Relaxed structures from a DFT study of one impact of a neutral 50 eV Ar atom on fluorinated monoclinic HfO2(-111), with 18.3 F per nm²; incident along the normal, aimed at a point 0.1 Å from the highest Hf atom, on a line that passes 0.54 Å from F 1.8 Å above the top and 0.10 Å from Hf at the top

They can include metastable forms, forms that only their symmetry keeps from distorting, and reference structures, such as a clean host or a free molecule. Many lattices were held, and may come from another functional. Learned potentials proposed many of the starting structures, and made any amorphous part.

A slab after an impact (47 F, 36 Hf and 48 O atoms, net moment 1 μB), relaxed in r2SCAN with the first 45 atoms held:
131
Lattice="11.8704 0 0 -4.9449 11.0328 0 0 0 24.8" pbc="T T F"
F 9.338 1.95 2.002
F 3.736 5.632 2
F -1.868 9.308 2
F 6.496 1.331 2.55
F 0.893 5.012 2.549
F 7.156 8.689 2.55
F 2.478 2.905 2.79
F 8.741 6.584 2.793
F 3.136 10.257 2.793
F -0.059 2.375 2.91
F 6.208 6.051 2.912
F 0.603 9.726 2.913
F 7.902 3.656 3.112
F 2.297 7.333 3.113
F -3.308 11.009 3.113
F 10.588 0.273 3.436
F 4.982 3.952 3.436
F -0.624 7.63 3.437
O 4.238 0.622 3.831
Hf 9.644 2.478 3.787
O -1.368 4.301 3.831
Hf 4.039 6.155 3.787
O 4.898 7.978 3.832
Hf -1.566 9.832 3.787
Hf 6.326 0.195 4.047
Hf 0.721 3.875 4.045
Hf 6.986 7.552 4.046
Hf 3.796 2.488 4.232
Hf -1.809 6.166 4.234
Hf 4.457 9.844 4.234
F 8.348 0.873 4.5
F 2.743 4.551 4.499
F -2.862 8.229 4.502
Hf 0.484 0.349 4.714
Hf 6.749 4.027 4.713
Hf 1.144 7.705 4.713
F 1.806 2.053 4.871
O 5.873 2.157 4.941
F 8.072 5.729 4.874
O 0.267 5.835 4.941
F 2.467 9.407 4.875
O 6.533 9.512 4.942
O -0.677 2.062 5.205
O 5.588 5.74 5.205
O -0.017 9.419 5.206
O 8.463 3.188 5.41
O 2.899 6.901 5.458
O -2.73 10.577 5.495
O 3.815 2.928 6.157
O -1.757 6.652 6.165
O 4.468 10.303 6.195
O 1.031 3.874 6.429
O 6.583 0.124 6.462
O 7.276 7.609 6.494
O 0.19 0.271 6.828
O 6.47 3.958 6.795
O 0.9 7.631 6.833
O -1.448 4.085 6.947
Hf 5.514 1.948 7.068
Hf -0.087 5.581 7.06
Hf 6.146 9.386 7.17
O 4.211 0.407 7.325
Hf -0.322 2.309 7.267
Hf 5.998 6.016 7.296
O 4.88 7.815 7.265
Hf 0.37 9.663 7.339
Hf 8.503 3.478 7.435
O 9.642 1.701 7.496
Hf 2.948 7.18 7.501
O 4.07 5.388 7.567
O -1.564 9.027 7.646
Hf -2.707 10.853 7.589
Hf 8.351 0.142 7.726
Hf 2.758 3.813 7.701
Hf -2.872 7.474 7.688
O 1.766 1.929 8.02
O 8.038 5.542 7.961
O 7.28 1.89 8.129
O 2.474 9.235 8.138
O 1.691 5.617 8.311
O -3.969 9.284 8.423
O 4.418 2.835 8.587
O -1.156 6.418 8.612
O 5.047 10.261 8.754
F -0.031 3.821 8.903
O 6.165 6.44 9.333
O 9.145 3.876 9.436
O 0.533 9.997 9.432
O -0.579 1.598 9.56
O 3.353 7.311 9.615
O -2.19 10.972 9.73
F 6.372 3.904 9.774
O 2.471 3.643 9.897
O -3.131 7.27 9.884
F 0.823 7.374 10.042
Hf 1.541 1.635 10.078
Hf 7.784 5.362 10.111
F 5.648 1.428 10.277
Hf 2.263 9.06 10.252
O 7.952 0.038 10.422
Hf 4.498 3.321 10.504
Hf -1.164 6.872 10.473
Hf -1.255 3.235 10.577
Hf 2.224 5.649 10.587
F 6.438 8.792 10.629
Hf -3.336 9.253 10.724
Hf 5.176 11.031 10.696
F 0.023 5.185 10.927
O 4.227 5.264 10.88
O -1.322 8.759 10.863
Hf 5.077 7.148 10.987
Hf -0.502 10.694 11.044
F -4.446 11.009 11.051
F 4.161 9.091 11.168
O 9.463 1.823 11.344
F 3.396 1.758 11.372
F -2.281 5.445 11.455
F 0.474 2.663 11.621
F 7.899 3.707 11.649
Hf 7.358 1.723 11.733
F 6.825 6.133 11.706
F 2.44 7.361 11.789
F 0.992 9.375 11.813
F 5.673 3.018 12.163
F -2.186 10.522 12.208
F 2.048 4.854 12.322
F 5.66 0.557 12.439
F -3.582 8.339 12.37
F 5.465 10.638 12.539
F 4.948 7.233 12.868
F 7.852 1.361 13.49
